DFT results

| Formula | Space group | Method | Remark | Formation energy [eV per atom] | measured |
|---|---|---|---|---|---|
| PdTe2 | Pa-3, cubic | DFT-LDA | - | -0.32 | PdTe2 (P-3m1): formation enthalpy -75.75 kJ/mol, or -0.2617 eV/atom (298.15 K, solution calorimetry) |
| BiMn2VO7 | Cm | WC | doubtful: it includes the strain energy of another functional's geometry | -1.71 | - |